Simulation summary

According to r2SCAN, monoclinic ordered Ga0.5Al0.5N [Cm, monoclinic] has a calculated density of 4.755 g/cm^3, a mean nearest-neighbour (NN) spacing of 1.902 angstrom, an a-axis lattice constant of 11.54 angstrom, a length of lattice vector b of 3.145 angstrom, a unit-cell parameter c of 5.441 angstrom and a lattice parameter β (conventional cell) of 118.1 °.